Task: estimate the DFT-PBEsol result for ordered NaInSe₀.₅Te₁.₅ (C2).
Answer: calculated direct band gap 1.289 eV

Task: estimate the DFT-PBEsol result for BiSeO (I4/mmm) (remark: doubtful).
Answer: calculated direct band gap 0.715 eV

Task: estimate the DFT (LDA) result for LaLuCu₂O₂Se₂ (P4mm).
Answer: calculated direct band gap 0.830 eV

Task: estimate the M08-SO result for chalcopyrite CuAlS₂ (I4̄2d).
Answer: calculated direct band gap 5.396 eV
Experiment gives CuAlS2 (I-42d) a band gap of 3.49 eV (chalcopyrite, direct).

Q: What does revTPSS give for KLaS₂ (R3̄m)?
A: The calculated direct band gap is 2.979 eV.

Task: estimate the r2SCANh result for LaAlO3 (Imma).
Answer: calculated direct band gap 5.188 eV
In experiments on LaAlO3 (perovskite, R-3c), the band gap is 5.6 eV.

Q: What does r2SCAN0 give for B5N3PAs (Imm2)?
A: The calculated direct band gap is 2.115 eV.

Q: What does DFT-HSE06 give for K₂Li₄LaAcAs₄ (C2/m) (+1% (001) biaxial strain, out-of-plane dimension fixed)?
A: The calculated direct band gap is 1.525 eV.

Task: estimate the SCAN+rVV10 result for ordered In₀.₄Al₀.₆N (R3̄m) (uniaxial strain ε = +2% along [112̄0]).
Answer: calculated direct band gap 2.752 eV

Task: estimate the mBJ result for Y₂Se₃ (C2/m).
Answer: calculated direct band gap 2.292 eV

Task: estimate the DFT-PBEsol result for scheelite-type HfSiO₄ (I4₁/a).
Answer: calculated direct band gap 4.997 eV

Task: estimate the DFT-HSE06 result for wurtzite MgTe (uniaxial strain ε = -1% along [112̄0]).
Answer: calculated direct band gap 3.291 eV, E_strain 0.398 meV/atom and σ (uniaxial, tension positive) -0.378 GPa
Experiment gives unstrained MgTe (β, wurtzite, P63mc) a band gap of 3.49 eV (direct).